First-principles data

Within r²SCAN, a S_O center in Mn₃O₄ [I4₁/amd, no. 141] (1 in 16) (remark: not the ground state) is found to have a total spin magnetic moment of the cell of 52 μB and a highest spin magnetic moment among all atomic sites of 4.025 μB.
Within LDA, a F_O center (site 6 of 6) in Pb₃ZrTi₂O₉ [P4mm, no. 99] (1 in 18) (remark: doubtful) is found to have a total spin magnetic moment of the cell of 0.224 μB and a highest spin magnetic moment among all atomic sites of 0.110 μB.
A P_S center (site 1 of 3) in ordered MoS₁.₅Se₀.₅ [P3̄m1, no. 164] (1 in 18) was studied in PBE (remark: doubtful), where its total spin magnetic moment of the cell equals 0.087 μB and its highest spin magnetic moment among all atomic sites equals 0.012 μB.
Within r²SCAN, a neutral V_Ba center (site 2 of 2) in Ba₂SrTi₃O₉ [P4mm, no. 99] (30-atom cell) is found to have a total spin magnetic moment of the cell of 1.931 μB and a highest spin magnetic moment among all atomic sites of 0.157 μB.